Simulation summary

When BeCuSn2As4 in I-4 is calculated with PBEsol+D3, the density of states N(E) averaged over approximately EF ± 0.2 eV is 0.372 states/eV per atom.

We ran HSE06 on TiO (titanium monoxide) in No. 225 and found that its density of states N(E) averaged over approximately EF ± 0.2 eV is 0.457 states/eV per atom and its ⟨vF⟩ is 7.933 10⁵ m/s.